First-principles data

Q: What does r2SCAN+rVV10 shifted to the HSE06 gap give for monoclinic Ag3OsBr2Cl6 (C2/m)?
A: The theoretical absorption onset relative to the band gap is 0.20 eV, the direct absorption onset at α = 10 μm⁻¹ is 0.80 eV, the α at 589 nm (direct transitions only) is 15 per μm and the ideal solar conversion efficiency of a 0.5 micron thick PV cell without phonon-assisted absorption is 13.0 %.